DFT results

Task: estimate the r2SCAN result for the recoil ejection of MgF from the surface of MgO(100) with 2 F substituted for each O at 5.7 per nm², from the bare surface (kick along the outward normal to the group MgF as a whole with ligands that it shared with its neighbours, which has 1 Mg-O, 3 Mg-F and 2 F-Mg bonds to the surface and whose Mg lies 0.16 Å below the highest atom, 1.41 nm² cell at 0 K).
Answer: average QTAIM charge of the F atoms directly bonded to it before the impulse -0.87 e, average QTAIM charge of the Mg atoms directly bonded to it before the impulse 1.68 e and average QTAIM charge of the O atoms directly bonded to it before the impulse -1.65 e

Task: estimate the r2SCAN result for the recoil ejection of MoF from the surface of F/Mo(110) at a coverage of 4.8 atoms/nm² (kick along the outward normal to the group MoF as a whole with ligands that it shared with its neighbours, which has 10 Mo-Mo, 1 Mo-F and 2 F-Mo bonds to the surface and whose Mo lies 1.37 Å below the highest atom, 0.84 nm² cell at 0 K).
Answer: average QTAIM charge of the F atoms directly bonded to it before the impulse -0.72 e and average QTAIM charge of the Mo atoms directly bonded to it before the impulse 0.13 e